Formula; Symmetry; Functional; Result; expt.
Al2Cu; Immm, #71; GGA-PBE; "lattice parameter a 2.814 Å; b-axis lattice constant 3.805 Å; c 8.282 Å; density 4.401 g/cc; average distance from each atom to its closest neighbor 2.703 Å; shortest nearest-neighbor distance 2.693 Å"; Al2Cu (θ, I4/mcm): density = 4.27 g/cm³
ZnO; F-43m; r²SCAN; "lattice parameter a 4.564 Å; density 5.686 g/cc; average distance from each atom to its closest neighbor 1.976 Å; shortest nearest-neighbor distance 1.976 Å"; "a = 4.47 Å (zinc-blende); ZnO (zincite, P63mc): density = 5.68 g/cm³ (specific gravity)"